{"compound": "NiPtS2", "space_group": "I4122", "method": "r2SCAN", "calculated density [g/cm³]": 7.677, "mean nearest-neighbour (NN) spacing [Å]": 2.240, "unit cell dimension a [Å]": 4.795, "c lattice constant [Å]": 11.96, "average bond length from Pt to its 4 closest atoms [Å]": 2.305, "average bond length from Ni to its 4 closest atoms [Å]": 2.218}
{"compound": "AlRu₄Ta₃", "space_group": "P4/mmm, tetragonal", "system": "substitutional Zn impurity at the Al site (Zn_Al), on 1 of 4 sublattice sites", "method": "PBEsol", "substitution energy E_sub [eV]": 1.06}
{"compound": "Nb3Au2", "space_group": "I4/mmm", "system": "Co substituting for Au, 10% Co", "method": "vdW-DF", "mean density of states in a window of roughly ±0.4 eV centred on EF [states/eV per atom]": 0.744}
{"compound": "AlInSb₂", "space_group": "Cm, monoclinic", "system": "(010)-oriented surface, 5.6 Å thick layer", "method": "PBEsol", "surface energy γ [J/m2]": 0.27}